First-principles data

A (1 0 0) slab of palladium tetrafluoride (space group Fdd2) (d_slab = 6.9 Å) was studied in HSE06, where its theoretical smallest direct gap equals 1.537 eV. Within r2SCAN, Y₃Pt₂AuZn₃ (space group P-62m) is found to have a density of states within about 0.2 eV of the Fermi level of 0.646 states/eV per atom. Sc3Pd2In3 (space group P-62m) was studied in HSE06, where its density of states within about 0.4 eV of the Fermi level equals 0.467 states/eV per atom. Within r2SCAN+rVV10, a (1 1 0) slab of Mg₄Pd₅Au (space group P4/mmm) (d_slab = 6.8 Å) is found to have a work function of 4.37 eV.